DFT results

Ca2AuAg (No. 225)
functional: PET-OMAD-S (machine-learned potential)
E_f: -0.53 eV atom⁻¹

PbTi2O5 (No. 59)
functional: r²SCAN
E_f: -2.81 eV atom⁻¹

HfCuSiP (No. 129)
functional: r²SCAN+rVV10
E_f: -0.73 eV atom⁻¹

MgPbHgSnTe4 (No. 10)
functional: PET-MAD-S 1.6 (machine-learned potential)
E_f: -0.44 eV atom⁻¹

SrCa3Ag (No. 221)
functional: HSE06
remark: doubtful: it includes the strain energy of another functional's geometry
E_f: -0.04 eV atom⁻¹

VTaSi (P4/nmm)
functional: PET-OMAD-S (machine-learned potential)
E_f: -0.24 eV atom⁻¹

KLiO (No. 216)
functional: SOGGA
E_f: -1.03 eV atom⁻¹

LiLuAg (No. 189)
functional: vdW-DF-cx
remark: doubtful: it includes the strain energy of another functional's geometry
E_f: -0.14 eV atom⁻¹

Ti2Mo2S5Se3 (No. 156)
functional: HSE06+D3(BJ)
E_f: -1.11 eV atom⁻¹

BeZn3S3Te (P3m1)
functional: BEEF-vdW
E_f: -0.70 eV atom⁻¹

AgAuCuSbTe4 (No. 16)
functional: PET-MAD-S 1.6 (machine-learned potential)
E_f: 0.04 eV atom⁻¹

Hg3SnSeTe3 (P4/mmm)
functional: OFR2
E_f: -0.12 eV atom⁻¹

TiGeP2O (No. 9)
functional: WC
E_f: -0.71 eV atom⁻¹

Sr4SnPbO8 (No. 12)
functional: r²SCAN
E_f: -2.43 eV atom⁻¹

Ga5N3PAs (Imm2)
functional: r²SCAN
E_f: -0.34 eV atom⁻¹

Mg5HgS2Se2Te2 (No. 1)
functional: LDA
E_f: -1.02 eV atom⁻¹